Cu/o-Hf0.5Zr0.5O2/Cu stack in short circuit ((001)-oriented Pca2_1 film, (111)-oriented metal), 8 cation planes thick, ordered alloy, fcc Cu strained to fit the film, abrupt single-domain model, polarization counted from cubic fluorite, polarized from bottom to top, with one O moved from the film's outermost layer into the electrode at the bottom interface, one per 79 Å², neutral cell, planes counted from the interface that the polarization points away from | r2SCAN+rVV10 (remark: not checked against measurements; the moved atom left the layer that it was put in) | cation ⟨q_Bader⟩ in cation layer 7: 2.67 e | cation ⟨q_Bader⟩ in cation layer 8: 2.49 e
tetragonal P4mm KNbO3(001) ferroelectric capacitor with V(001) electrodes under short-circuit boundary conditions, 16 cation planes thick, ending in NbO2 below and KO above, bcc V strained to fit the film, abrupt single-domain model, polarized away from the top interface, planes counted from the interface that the polarization points away from | r2SCAN+rVV10 (remark: not checked against measurements; the electrode is strained by up to 5.8%) | cation ⟨q_Bader⟩ in cation layer 7: 0.83 e | cation ⟨q_Bader⟩ in cation layer 8: 2.84 e | cation ⟨q_Bader⟩ in cation layer 9: 0.83 e | cation ⟨q_Bader⟩ in cation layer 10: 2.84 e | cation ⟨q_Bader⟩ in cation layer 11: 0.83 e | cation ⟨q_Bader⟩ in cation layer 12: 2.84 e
Nb/o-Hf0.5Zr0.5O2/Nb stack in short circuit ((001)-oriented Pca2_1 film, (110)-oriented metal), 8 cation planes thick, ordered alloy, bcc Nb strained to fit the film, abrupt single-domain model, polarization counted from cubic fluorite, polarized from bottom to top, with one O moved from the film's outermost layer into the electrode at the top interface, one per 79 Å², neutral cell, planes counted from the interface that the polarization points away from | r2SCAN+rVV10 (remark: not checked against measurements) | cation ⟨q_Bader⟩ in cation layer 7: 2.66 e | cation ⟨q_Bader⟩ in cation layer 8: 2.08 e
metal–ferroelectric–metal stack (P4mm PbZr0.5Ti0.5O3 (001) film, CoAl (001) electrodes with Co termination, short-circuited), 17 cation planes thick, ending in PbO, ordered alloy, CsCl-type CoAl strained to fit the film, abrupt single-domain model, planes counted from the interface that the polarization points away from | r2SCAN+rVV10 (remark: not checked against measurements) | cation ⟨q_Bader⟩ in cation layer 7: 1.40 e | cation ⟨q_Bader⟩ in cation layer 8: 2.46 e | cation ⟨q_Bader⟩ in cation layer 9: 1.40 e | cation ⟨q_Bader⟩ in cation layer 10: 2.46 e | cation ⟨q_Bader⟩ in cation layer 11: 1.40 e | cation ⟨q_Bader⟩ in cation layer 12: 2.46 e
a shorted capacitor of wurtzite Al0.67Sc0.33N (0001) between Ti-ended TiN(111) electrodes, 8 cation planes thick, ordered alloy with zigzag chains of the rarer cation, rock-salt TiN strained to fit the film, abrupt single-domain model, polarized from bottom to top, with one added N atom in the layer of cation plane 5 from the bottom, one per 55 Å², neutral cell, planes counted from the interface that the polarization points away from | r2SCAN+rVV10 (remark: not checked against measurements; the electrode is strained by up to 5.6%) | cation ⟨q_Bader⟩ in cation layer 7: 2.23 e | cation ⟨q_Bader⟩ in cation layer 8: 1.82 e
zero-bias junction of FE Hf0.5Zr0.5O2(001) (Pca2_1) with Ti-terminated TiN(111) on both sides, 8 cation planes thick, ordered alloy, rock-salt TiN strained to fit the film, abrupt single-domain model, polarization counted from cubic fluorite, polarized from bottom to top, with one added O atom between cation planes 7 and 8 from the bottom, one per 79 Å², neutral cell, planes counted from the interface that the polarization points away from | r2SCAN+rVV10 (remark: not checked against measurements; the added atom left the layer that it was put in; the film became distorted at an interface) | cation ⟨q_Bader⟩ in cation layer 7: 2.64 e | cation ⟨q_Bader⟩ in cation layer 8: 1.98 e
tetragonal P4mm PbTiO3(001) ferroelectric capacitor with Au(001) electrodes under short-circuit boundary conditions, thickness 16 cation planes, terminations TiO2 (bottom) and PbO (top), fcc Au strained to fit the film, abrupt monodomain, upward polarization reached by spontaneous reversal of an initially downward one, plane 1 at the bottom interface | r2SCAN+rVV10 (remark: not checked against measurements; the electrode is strained by up to 5.7%) | cation ⟨q_Bader⟩ in cation layer 7: 2.31 e | cation ⟨q_Bader⟩ in cation layer 8: 1.43 e | cation ⟨q_Bader⟩ in cation layer 9: 2.31 e | cation ⟨q_Bader⟩ in cation layer 10: 1.43 e | cation ⟨q_Bader⟩ in cation layer 11: 2.31 e | cation ⟨q_Bader⟩ in cation layer 12: 1.43 e
short-circuited Pt(111)/wurtzite Al0.67Sc0.33N(0001)/Pt(111) capacitor, 8 cation planes thick, ordered alloy with zigzag chains of the rarer cation, fcc Pt strained to fit the film, abrupt single-domain model, polarized from bottom to top, with one added H atom in the layer of cation plane 3 from the bottom, one per 55 Å², neutral cell, planes counted from the interface that the polarization points away from | r2SCAN+rVV10 (remark: not checked against measurements) | cation ⟨q_Bader⟩ in cation layer 7: 2.23 e | cation ⟨q_Bader⟩ in cation layer 8: 2.18 e
shorted capacitor of tetragonal (P4mm) BaTiO3 (001) on SrO-ended SrRuO3(001) and under TiN(001), 17 cation planes thick, ending in TiO2, cubic perovskite SrRuO3 and rock-salt TiN strained to fit the film, abrupt single-domain model, polarized away from the top interface, planes counted from the interface that the polarization points away from | r2SCAN+rVV10 (remark: not checked against measurements; the top electrode is strained by up to 6.1%) | cation ⟨q_Bader⟩ in cation layer 7: 2.29 e | cation ⟨q_Bader⟩ in cation layer 8: 1.56 e | cation ⟨q_Bader⟩ in cation layer 9: 2.29 e | cation ⟨q_Bader⟩ in cation layer 10: 1.56 e | cation ⟨q_Bader⟩ in cation layer 11: 2.29 e | cation ⟨q_Bader⟩ in cation layer 12: 1.56 e